First-principles data

InTeS2 (space group R-3m); GGA-PBEsol (remark: without LO-TO splitting); highest-frequency Γ mode without LO–TO splitting 323 1/cm
TaNi (space group P4/nmm, #129); EAM (force field) (remark: without LO-TO splitting); highest-frequency Γ mode without LO–TO splitting 232 1/cm
SrYCuSe3 (space group P21/m, #11); GGA-PBEsol (remark: without LO-TO splitting); highest-frequency Γ mode without LO–TO splitting 210 1/cm
Ni2InTe (space group Pbcm, #57); GGA-PBEsol (remark: without LO-TO splitting); highest-frequency Γ mode without LO–TO splitting 265 1/cm
HfNi2Te3 (space group C2/m, #12); GGA-PBEsol (remark: without LO-TO splitting); highest-frequency Γ mode without LO–TO splitting 232 1/cm
ordered AlP0.25As0.75 (space group P3m1, #156); GGA-PBEsol (remark: without LO-TO splitting); highest-frequency Γ mode without LO–TO splitting 429 1/cm
ordered MoS0.6Se1.4 (space group Cm, #8); PET-OMAD-S+D3(BJ) (machine-learned potential) (remark: without LO-TO splitting); highest-frequency Γ mode without LO–TO splitting 425 1/cm
KAcSeTe (space group R3m, #160); GGA-PBEsol (remark: without LO-TO splitting); highest-frequency Γ mode without LO–TO splitting 137 1/cm